At the GGA-PBEsol level, Cu<sub>2</sub>TiS<sub>3</sub> (copper titanium sulfide) (space group #12) shows a bulk modulus B<sub>0</sub> of 68 GPa.
According to GGA-PBEsol, CaAg<sub>2</sub>Ga<sub>3</sub> intermetallic (space group #191) has a bulk modulus B<sub>0</sub> of 74 GPa.
According to PET-MAD-S 1.6 (machine-learned potential), TaMo<sub>2</sub>VSi<sub>4</sub> (tantalum molybdenum vanadium silicide) (space group #25) (remark: doubtful: it relaxed to a cell whose proportions differ from the given one's by over 8%) has a bulk modulus B<sub>0</sub> of 184 GPa.
At the PET-OMAD-S (machine-learned potential) level, GeHfO<sub>3</sub> (space group #160) shows a bulk modulus B<sub>0</sub> of 126 GPa.